Computed values

According to r²SCAN, Rb₃MnH₅ [I4/mcm, No. 140] has an electron effective mass of 4.30 m_e.
According to r²SCAN, K₂PbUO₆ [Fm3̄m, No. 225] has an electron effective mass of 46.00 m_e.
According to r2SCAN+rVV10, TlLuGeS₃ [P2₁/m, No. 11] has an electron effective mass of 0.50 m_e.
According to r²SCAN, Sm₂SCl₄ [C2/c, No. 15] has an electron effective mass of 1.70 m_e.
At the r2SCAN+rVV10 level, Na3ErCl6 [P21/c] shows an electron effective mass of 6.30 m_e.
At the r²SCAN level, KY₂CuS₄ [Cmcm, No. 63] shows an electron effective mass of 0.68 m_e.
According to r2SCAN+rVV10, RbThS₂F [P2₁/m, No. 11] has an electron effective mass of 1.40 m_e.
At the r2SCAN+rVV10 level, Ba2Ag2SbP [P-6m2] shows an electron effective mass of 0.34 m_e.
At the r²SCAN level, Na2HoErS4 [P2/m] shows an electron effective mass of 0.55 m_e.
According to r2SCAN+rVV10, C9H7NaO7 [P-1] has an electron effective mass of 12.00 m_e.
According to r2SCAN+rVV10, AgN₂Br [Amm2, No. 38] has an electron effective mass of 0.41 m_e.
According to r²SCAN, LiTlZrF6 [P-31c] has an electron effective mass of 1.90 m_e.
According to r²SCAN, NaPbIF₂ [Cmcm, No. 63] has an electron effective mass of 0.77 m_e.
According to r2SCAN+U+rVV10, Cs2CaVCl6 [Fm-3m] has an electron effective mass of 2.20 m_e.
At the r2SCAN+rVV10 level, RbCu2Br2Cl [Cmcm] shows an electron effective mass of 0.37 m_e.
At the r2SCAN+rVV10 level, C₁₀H₁₂N₆O [C2/c, No. 15] shows an electron effective mass of 9.80 m_e.
According to r²SCAN, Cu₃NbSe₂S₂ [Cmm2, No. 35] has an electron effective mass of 1.20 m_e.
According to r²SCAN, NaSi₂N₃ [Cmc2₁, No. 36] has an electron effective mass of 0.41 m_e.
At the r2SCAN+rVV10 level, PbSe₂ [C2/m, No. 12] shows an electron effective mass of 0.29 m_e.
According to r²SCAN, Sr₄GaON₃ [Pbca, No. 61] has an electron effective mass of 0.32 m_e.
According to r²SCAN, Li₄GdBiO₆ [C2, No. 5] has an electron effective mass of 0.61 m_e.
At the r2SCAN+rVV10 level, Rb2TiI4F2 [C2/m] shows an electron effective mass of 2.50 m_e.
At the r2SCAN+U level, CsSn₂VF₈ [P1̄, No. 2] shows an electron effective mass of 50.00 m_e.
According to r2SCAN+rVV10, Tl₂Np₂HfS₆ [C2/m, No. 12] has an electron effective mass of 1.10 m_e.
At the r2SCAN+rVV10 level, Pt(NO₃)₂ [P2₁/c, No. 14] shows an electron effective mass of 2.20 m_e.
According to r2SCAN+rVV10, GdPSeS₃ [P2₁/m, No. 11] has an electron effective mass of 1.20 m_e.
At the r2SCAN+rVV10 level, Rb₃Nd₂HoTe₆ [C2/m, No. 12] shows an electron effective mass of 0.50 m_e.
At the r²SCAN level, Ba2Cu2AlF12 [P-1] shows an electron effective mass of 37.00 m_e.
At the r²SCAN level, Li₃Sc₃ZrSe₈ [R3̄m, No. 166] shows an electron effective mass of 0.70 m_e.
At the r²SCAN level, CdZnO2 [P21] shows an electron effective mass of 0.13 m_e.
According to r²SCAN, Na3Ca2AuO6 [C2/m] has an electron effective mass of 1.80 m_e.
According to r²SCAN, KLiN2H4S2O6 [P21] has an electron effective mass of 0.58 m_e.